Simulation summary

Calculations on TiV₃O₈ (space group Immm, no. 71) with r2SCAN-L (remark: doubtful: it includes the strain energy of another functional's geometry) yield a mixing energy relative to VO₂ and TiO₂ in the P42/mnm structure of 18.54 meV atom⁻¹.